Calculated properties

α-SiO₂(0001) (quartz) with 9.7 geminal Si–OH groups per nm², Cl atom (bonded to Mo; one of 4 alike) of intact adsorbed MoOCl4, adsorbate coverage of 0.70 per nm² by r²SCAN ΔSCF on r²SCAN+rVV10 geometries (remark: its lab check passed, but had no case like this) -> Cl 2p3/2 core ionization energy (relative to the vacuum level of the surface with no adsorbate, calibrated using one experimental peak) 204.92 eV
clean Si(100)-p(2×2) surface with asymmetric dimers, Cl atom (bonded to Si of the surface; one of 2 alike) of reacted SnCl4 (split into Cl2Sn (on Si) and 2 × Cl (on Si)), adsorbate coverage of 0.85 per nm² by HSE06 ΔSCF on r²SCAN+rVV10 geometries (remark: its lab check passed, but had no case like this; other products may be lower) -> Cl 2p3/2 core ionization energy (relative to the vacuum level of the surface with no adsorbate, calibrated using one experimental peak) 204.10 eV
adsorbate-free Mo (110) facet, Cl atom (in Cl4Ta; bonded to Ta, and to 2 Mo of the surface; one of 2 alike) of the adsorbed product of the step TaCl5 → TaCl4* + Cl*, adsorbate coverage of 0.89 per nm² by PBEsol ΔSCF on r²SCAN+rVV10 geometries (remark: its lab check passed, but had no case like this; the product may have lower forms) -> binding energy Eb of the chlorine 2p3/2 level with respect to the Fermi energy after calibration to one experimental line 199.27 eV
(0001)-oriented α-Al₂O₃ with its surface hydroxylated to 15.3 bridging OH per nm², Cl atom (in BCl2; bonded to B; accepting an H bond from O; one of 2 alike) of the adsorbed product of the step O-H* + BCl3 → O-BCl2* + HCl, adsorbate coverage of 0.73 per nm² by PBEsol ΔSCF on r²SCAN+rVV10 geometries (remark: its lab check passed, but had no case like this; the product may have lower forms) -> Cl 2p3/2 core ionization energy (relative to the vacuum level of the surface with no adsorbate, calibrated using one experimental peak) 204.81 eV
amorphous Si2N2O with 1.7 NH2, 3.4 OH and 3.4 NH per nm², Cl atom (no bond to the surface; accepting 2 H bonds from N, accepting an H bond from O) of reacted HCl (split into Cl (with no bond to the surface) and H (on N)), adsorbate coverage of 0.85 per nm² by r²SCAN ΔSCF on r²SCAN+rVV10 geometries (remark: its lab check passed, but had no case like this; one small patch, and a learned potential made the glass; the surface is metastable, as it has a lower form; other products may be lower) -> Cl 2p3/2 core ionization energy (relative to the vacuum level of the surface with no adsorbate, calibrated using one experimental peak) 201.98 eV
clean (110)-oriented RuAl surface, Cl atom (bonded to Al) of intact adsorbed AlCl3, adsorbate coverage of 1.00 per nm² by r²SCAN ΔSCF on r²SCAN+rVV10 geometries (remark: its lab check passed, but had no case like this; at best metastable, as a reacted form is lower) -> binding energy Eb of the chlorine 2p3/2 level with respect to the Fermi energy after calibration to one experimental line 198.53 eV
bare NiSi(010), in the setting Pnma, whose b is the shortest axis, Cl atom (bonded to Si, and to Si of the surface) of intact adsorbed SiCl4, coverage 0.89 per nm² by PBEsol ΔSCF on r²SCAN+rVV10 geometries (remark: its lab check passed, but had no case like this; the thin slab distorts; the surface is metastable, as it has a lower form; at best metastable, as a reacted form is lower) -> binding energy Eb of the chlorine 2p3/2 level with respect to the Fermi energy after calibration to one experimental line 199.65 eV
hydroxylated monoclinic HfO2(-111), with 2.3 terminal OH and 2.3 bridging OH per nm², Cl atom (in Cl4Mo; bonded to Mo, and to Hf of the surface; Cl-Mo 2.61 Å, Cl-surface Hf 2.57 Å) of the adsorbed product of the step O-H* + MoCl5 → O-MoCl4* + HCl, coverage 0.76 per nm² by r²SCAN ΔSCF on r²SCAN+rVV10 geometries (remark: its lab check passed, but had no case like this; the product may have lower forms) -> Cl 2p3/2 core ionization energy (relative to the vacuum level of the surface with no adsorbate, calibrated using one experimental peak) 203.37 eV
bare Cu(111), Cl atom (bonded to B, and to Cu of the surface) of intact adsorbed BCl2, coverage 1.14 per nm² by r²SCAN ΔSCF on r²SCAN+rVV10 geometries (remark: its lab check passed, but had no case like this) -> binding energy Eb of the chlorine 2p3/2 level with respect to the Fermi energy after calibration to one experimental line 199.07 eV
adsorbate-free Ir (111) facet, Cl atom (bonded to 3 Ir of the surface) of the adsorbed product of the step MoO2Cl2 → MoO2Cl* + Cl*, adsorbate coverage of 0.98 per nm² by PBEsol ΔSCF on r²SCAN+rVV10 geometries (remark: its lab check passed, but had no case like this; the product may have lower forms) -> binding energy Eb of the chlorine 2p3/2 level with respect to the Fermi energy after calibration to one experimental line 198.86 eV
clean (100)-oriented TiN surface, Cl atom (in ClMoO2; bonded to Mo, and to Ti of the surface) of the adsorbed product of the step MoO2Cl2 → MoO2Cl* + Cl*, adsorbate coverage of 0.86 per nm² by RPBE ΔSCF on r²SCAN+rVV10 geometries (remark: its lab check passed, but had no case like this; the product may have lower forms) -> binding energy Eb of the chlorine 2p3/2 level with respect to the Fermi energy after calibration to one experimental line 199.49 eV
adsorbate-free Ru (0001) facet, Cl atom (in Cl2Si; bonded to Si) of reacted Si2Cl6 (split into ClSi (on Ru), 3 × Cl (on Ru) and Cl2Si (on Ru)), adsorbate coverage of 0.99 per nm² by r²SCAN ΔSCF on r²SCAN+rVV10 geometries (remark: its lab check passed, but had no case like this; other products may be lower) -> binding energy Eb of the chlorine 2p3/2 level with respect to the Fermi energy after calibration to one experimental line 199.06 eV
clean CoSi₂(111) surface with Si–Co–Si trilayer termination, Cl atom (in Cl3Ta; bonded to Ta, and to Si of the surface) of reacted TaCl5 (split into Cl3Ta (on Co and Si), Cl (on Si) and Cl (on Co and Si)), adsorbate coverage of 0.91 per nm² by r²SCAN ΔSCF on r²SCAN+rVV10 geometries (remark: its lab check passed, but had no case like this; other products may be lower) -> binding energy Eb of the chlorine 2p3/2 level with respect to the Fermi energy after calibration to one experimental line 198.62 eV
adsorbate-free Co (0001) facet, Cl atom (bonded to 3 Co of the surface; one of 2 alike) of the adsorbed product of the step MoO2Cl* → MoO2* + Cl* (earlier: MoO2Cl2 dissociates at its bond to Cl), adsorbate coverage of 1.19 per nm² by PBEsol ΔSCF on r²SCAN+rVV10 geometries (remark: its lab check passed, but had no case like this; the product may have lower forms) -> binding energy Eb of the chlorine 2p3/2 level with respect to the Fermi energy after calibration to one experimental line 198.69 eV
(0001)-oriented β-Si₃N₄ with surface concentrations of 6.0 × 10¹⁴ NH₂/cm² and 6.0 × 10¹⁴ NH/cm², Cl atom (in CH3AlCl; bonded to Al; accepting 3 H bonds from N) of the adsorbed product of the step N-H* + AlMe2Cl → N-AlMeCl* + CH4, adsorbate coverage of 0.67 per nm² by r²SCAN ΔSCF on r²SCAN+rVV10 geometries (remark: its lab check passed, but had no case like this; the product may have lower forms) -> Cl 2p3/2 core ionization energy (relative to the vacuum level of the surface with no adsorbate, calibrated using one experimental peak) 202.64 eV
gaseous chlorine (Cl2), Cl atom (bonded to Cl; one of 2 alike), molecule in vacuo by PBEsol ΔSCF on r²SCAN+rVV10 geometries -> Cl 2p3/2 photoelectron peak position on a vacuum-referenced binding-energy scale calibrated with one experimental line 207.91 eV, Cl 2p3/2 binding energy shift relative to Cl bonded to H in gas-phase HCl 0.52 eV
adsorbate-free Rh (111) facet, Cl atom (in Cl4Nb; bonded to Nb) of reacted NbCl5 (split into Cl4Nb (on Rh) and Cl (on Rh)), adsorbate coverage of 1.01 per nm² by PBEsol ΔSCF on r²SCAN+rVV10 geometries (remark: its lab check passed, but had no case like this; other products may be lower) -> binding energy Eb of the chlorine 2p3/2 level with respect to the Fermi energy after calibration to one experimental line 198.06 eV
clean (110)-oriented NiAl surface, Cl atom (bonded to Al and 2 Ni of the surface) of reacted SiMeCl3 (split into CH3Cl2Si (on Ni) and Cl (on Al and Ni)), adsorbate coverage of 1.08 per nm² by PBEsol ΔSCF on r²SCAN+rVV10 geometries (remark: its lab check passed, but had no case like this; other products may be lower) -> binding energy Eb of the chlorine 2p3/2 level with respect to the Fermi energy after calibration to one experimental line 198.97 eV
amorphous InGaZnO₄ with a surface OH density of 6.9 nm⁻², Cl atom (in AlClHO; bonded to Al) of the adsorbed product of the step O-AlCl2* + H2O → O-AlCl(OH)* + HCl (earlier: AlCl3 monomer binds at O-H and loses Cl as HCl), adsorbate coverage of 0.86 per nm² by r²SCAN ΔSCF on r²SCAN+rVV10 geometries (remark: its lab check passed, but had no case like this; one small patch, and a learned potential made the glass; the surface is metastable, as it has a lower form; the product may have lower forms) -> Cl 2p3/2 core ionization energy (relative to the vacuum level of the surface with no adsorbate, calibrated using one experimental peak) 203.55 eV
bare (-111) surface of monoclinic ZrO₂, Cl atom (bonded to O of the surface) of reacted Cl2 (split into Cl (on O) and Cl (on Zr)), adsorbate coverage of 0.75 per nm² by HSE06 ΔSCF on r²SCAN+rVV10 geometries (remark: its lab check passed, but had no case like this; other products may be lower; less sure, as electrons probably drifted into a level that the hole pulls down) -> Cl 2p3/2 core ionization energy (relative to the vacuum level of the surface with no adsorbate, calibrated using one experimental peak) 205.88 eV
clean Ge(100)-p(2×2) surface with asymmetric dimers, Cl atom (bonded to Ge of the surface) of the adsorbed product of the step HfCl4 → HfCl3* + Cl*, adsorbate coverage of 0.78 per nm² by r²SCAN ΔSCF on r²SCAN+rVV10 geometries (remark: its lab check passed, but had no case like this; the product may have lower forms) -> Cl 2p3/2 core ionization energy (relative to the vacuum level of the surface with no adsorbate, calibrated using one experimental peak) 202.93 eV
clean (110)-oriented GaAs surface, Cl atom (bonded to Ga of the surface) of reacted HCl (split into Cl (on Ga) and H (on As)), adsorbate coverage of 0.74 per nm² by HSE06 ΔSCF on r²SCAN+rVV10 geometries (remark: its lab check passed, but had no case like this; other products may be lower) -> Cl 2p3/2 core ionization energy (relative to the vacuum level of the surface with no adsorbate, calibrated using one experimental peak) 202.59 eV
Si(001) with an overlayer of SiO₂, added Cl atom (bonded to 1 Si at 2.02 Å; 4.0 Å into the amorphous SiO2 from the interface) at an O dangling bond (backed by one Si) with Cl in place of the O (charge 0; 4.0 Å into the amorphous SiO2 from the interface) in a stack by HSE06 ΔSCF (remark: atoms' shifts narrowly missed their lab check; one small model of the interface) -> depth of the Cl 2p3/2 core level below the Si valence band maximum, calibrated using one measured XPS peak 199.55 eV